{"compound": "Ca4Ga2Al", "space_group": "#166", "method": "r²SCAN+SOC", "calculated band-gap energy [eV]": 0.00}
{"compound": "RuAl (ruthenium aluminide)", "space_group": "#10", "method": "SG4", "average DOS within approximately ±0.4 eV of the Fermi level [states/eV per atom]": 0.771}
{"compound": "Ca4SeS2Te", "space_group": "#47", "method": "PET-MAD-S 1.6 (machine-learned potential)", "mean atomic volume [A^3/atom]": 26.3}
{"compound": "SrIn2P2", "space_group": "#166", "method": "PET-OMat-S+D3(BJ) (machine-learned potential)", "lowest zone-center optical phonon frequency (negative if imaginary) [cm⁻¹]": 52.78, "orientation-averaged phonon thermal conductivity at room temperature [W/mK]": 8.209, "κL perpendicular to c at room temperature [W/mK]": 8.639, "κph ∥ c at room temperature [W/mK]": 7.347, "average lattice thermal conductivity of the isotopically pure crystal at room temperature [W/mK]": 8.237}
{"compound": "CrMn2Si", "space_group": "#225", "system": "using the WMn2Si cell parameters", "method": "DFT-PBEsol", "net magnetic moment μ [μB per atom]": 0.03}
{"compound": "Lu2Mg", "space_group": "#194", "method": "DFT-HSE06", "formation energy [eV/atom]": 0.00}
{"compound": "double perovskite Ba2InSbO6", "method": "LAK", "formation energy [eV/atom]": -2.52}
{"compound": "ZrAuCu4", "space_group": "F-43m", "system": "+1.6% biaxial strain in the (111) plane", "method": "EAM (force field)", "mean atomic volume [A^3/atom]": 14.0}